Calculated properties

## Ba2PI (R-3m), (11-20) surface, 7.0 Å film
vdW-DF-C09 results
calculated E_g (direct): 0.781 eV

## ZrSn3Se8 (P2/m), sheet, 2 layers
HSE06+D3 results
calculated band gap: 0.9 eV

## Ru2Rh3CoAl6 (I4/mmm), neutral Ru antisite on the Al site (Ru_Al) (next to 2 Co, 4 Rh and 2 Ru), periodic cell with 24 atoms
HSE06 hybrid DFT results
DOS within ~0.4 eV of E_F: 0.237 states/eV per atom
spin polarisation near the Fermi level: 3.53 %
largest atomic spin magnetic moment: 1.753 μB

## AgBC4N4 (P-43m), Zr incorporated on the Ag sublattice (Zr_Ag), 1/4 substitution
r2SCAN meta-GGA results
total magnetic moment per cell: 1 μB
largest atomic spin magnetic moment: 0.325 μB

## Cu8P (I4/mmm), (100) face, film 11.3 angstroms in thickness
HSE06 hybrid DFT results
calculated band gap: 0.0 eV

## IrPd2Sn4, (10-11) slab, thickness ≈ 11 Å, indices referred to the ordered cell, Pb substituted for the outermost Sn
r2SCAN meta-GGA results
work function Φ: 4.0 eV

## CsBi2F7 (Cmmm)
GGA-PBEsol results
enthalpy of formation: -2.5 eV atom⁻¹

## ordered Cs0.2Rb0.8I (R-3m), Sr incorporated on the Rb sublattice (Sr_Rb) (site 2 of 2), 1/12 substitution
r2SCAN+D3(BJ)-ATM results
calculated largest energy gap near the Fermi level: 4.154 eV
calculated HOMO-LUMO energy gap ΔE_HL: 0.000 eV

## FePtPdNi5 (P4/mmm), neutral Pt vacancy defect (v_Pt), periodic cell with 32 atoms
GGA-PBEsol results
DOS within ~0.4 eV of E_F: 1.153 states/eV per atom
spin polarisation near the Fermi level: -47.67 %
total magnetic moment per cell: 26.39 μB
largest atomic spin magnetic moment: 2.922 μB

## Ti5NiSb3 (P6_3/mcm), Zr incorporated on the Ti sublattice (Zr_Ti) (8-fold site), 1/20 substitution
r2SCAN meta-GGA results
unit cell dimension a: 8.176 angstrom
unit-cell parameter c: 5.453 angstrom
mean dopant–neighbour distance over the 8 closest atoms: 2.890 angstrom
atomic volume change ΔΩ/Ω_0: 1.111 %

## Sn3O4 (P2_1/c), Mo incorporated on the Sn sublattice (Mo_Sn) (3-fold site), 1/12 substitution
r2SCAN+rVV10 results
total magnetic moment per cell: 2 μB

## CaScHf2N4 (Imma), neutral N vacancy defect (v_N) (next to 2 Ca, 3 Hf and 1 Sc), periodic cell with 32 atoms
HSE06 hybrid DFT results
DOS within ~0.4 eV of E_F: 0.161 states/eV per atom